Q: What does GGA-PBEsol give for a sheet of GeInSbSe4?
A: The electron affinity is 5.0 eV.

Task: estimate the r²SCAN result for a 2D sheet of copper(II) chloride (+3% in-plane uniaxial strain perpendicular to the shortest lattice vector) (remark: doubtful).
Answer: electron affinity 6.3 eV

Q: What does GGA-PBE give for a 2D sheet of Bi₂Sb₄Te₉ (both in-plane lattice constants changed by +1%)?
A: The electron affinity is 4.6 eV.

Q: What does GGA-PBE give for a 2D sheet of Zn₂NI (remark: doubtful)?
A: The electron affinity is 3.9 eV.

Q: What does GGA-PBE give for a sheet of SnBrI (remark: doubtful)?
A: The electron affinity is 4.2 eV.

Q: What does LDA give for a 2D sheet of boron nitride (both in-plane lattice constants changed by -0.75%)?
A: The electron affinity is 1.6 eV.

Q: What does GGA-PBEsol give for a 2D sheet of ScSbSeTe₂ (both in-plane lattice constants changed by +1.2%) (remark: doubtful)?
A: The electron affinity is 5.1 eV.

Q: What does LDA give for a 2D sheet of Si₃C₅ (both in-plane lattice constants changed by -0.8%) (remark: doubtful)?
A: The electron affinity is 4.5 eV.

Task: estimate the HSEsol result for a 2D sheet of cobalt(II) chloride.
Answer: electron affinity 4.1 eV

Task: estimate the GGA-PBEsol result for a 2D sheet of ZrHfSe₄ (both in-plane lattice constants changed by +2%).
Answer: electron affinity 5.1 eV

Q: What does GGA-PBEsol give for a sheet of ZrSe2 (on the lattice of PtSe2)?
A: The electron affinity is 5.2 eV.

Q: What does GGA-PBEsol give for a 2D sheet of GST124 (+1% in-plane uniaxial strain perpendicular to the shortest lattice vector, other dimensions fixed) (remark: doubtful)?
A: The electron affinity is 4.3 eV.

Q: What does PBEsol+D3 give for a 2D sheet of BiSbTe₃ (both in-plane lattice constants changed by +1.6%)?
A: The electron affinity is 4.6 eV.

Task: estimate the HSE06@PBE result for a sheet of In4Se3S (+0.8% biaxial strain in its plane) (remark: doubtful).
Answer: electron affinity 4.3 eV

Task: estimate the r²SCAN result for a sheet of SnGeS2Se2 (+2% uniaxial strain along a shortest lattice vector).
Answer: electron affinity 5.7 eV

Q: What does HSE give for a sheet of InBCO (remark: doubtful)?
A: The electron affinity is 6.2 eV.